DFT (PBEsol) predicts that Ga4AlNP4 (No. 8) has an excess enthalpy over a mechanical mixture of Imm2 Ga5NP4 and Imm2 Al5NP4 of -10.01 meV atom⁻¹.